First-principles data

TiNbMn3Fe (P63mc) by r2SCAN → bulk modulus K 132 GPa
Ti3Ag2Ge3 (Cmcm) by r2SCAN → formation enthalpy -0.24 eV/atom
Mg3HfO5 (P-1) by r2SCAN → computed energy band gap 4.57 eV
MgO5SbSc (P-1) by r2SCAN → formation enthalpy -2.67 eV/atom
Fe2La2O7Sr (I4mm) by r2SCAN+U → formation enthalpy -2.86 eV/atom
MgO6RuY2 (P21/c) by r2SCAN → computed energy band gap 0.52 eV
Ga4Pt2Sc (R-3m) by PBEsol → G 43 GPa, Young's modulus 118 GPa
Ag2Nb2S5 (Pnma) by r2SCAN+rVV10 → density 5.59 g/cc, formation energy ΔE_cp relative to the most competing phases 7 meV atom⁻¹, cohesive energy (E_coh) 4.78 eV/atom